Al2SbBi (Pm, monoclinic), neutral Va(Sb) center (site 1 of 3), 24-atom simulation cell | PBEsol | calculated occupied-unoccupied gap: 0.000 eV
ZrGeTe (P4/nmm, tetragonal) | HSE06 | calculated occupied-unoccupied gap: 0.059 eV
defect chalcopyrite CdAl2Te4, neutral Te(Al) center (site 1 of 2), 35-atom simulation cell | HSE06@PBE | calculated occupied-unoccupied gap: 0.617 eV | maximum site-projected spin moment: 0.159 μ_B
SnPtS3Se (P3m1, trigonal), neutral H(i) center, (0001) biaxial strain ε = -0.8% (indexed on the ordered crystal's axes), 24 atoms per cell | PBE | calculated occupied-unoccupied gap: 0.000 eV